trigonal B2AlAsSb2(11-20) slab [P3m1], 7.6 Å film by HSE06+D3(BJ) => ionization potential 5.30 eV
InGaN2, (11-20)-oriented film, about 8 Å thick (on the ordered crystal's own axes) by DFT (PBEsol) => ionization potential 5.46 eV
cubic MgLiBi(110) slab [F-43m], 7.0 Å film by DFT (PBE) (remark: doubtful: the cells may differ in a second way, such as a distortion that only some of them made, so their differences needn't come from the stated change) => ionization potential 3.53 eV
chalcopyrite ZnSiP2 [I-42d], (110) surface, 5.7 Å film by DFT (PBE) => ionization potential 5.48 eV
Hf3SSe5 [Cm], sheet, 1 layer by DFT (PBE) => ionization potential 5.85 eV
In2Ga2Te3Se, 2D sheet by DFT-LDA (remark: doubtful) => ionization potential 5.58 eV
tetragonal Sc2S2Se(100) slab [I-4m2], 7.5 Å film by DFT (PBE) => ionization potential 5.75 eV
orthorhombic KScBr4(010) slab [Cmmm], 10.6 Å film by DFT (PBE) => ionization potential 6.80 eV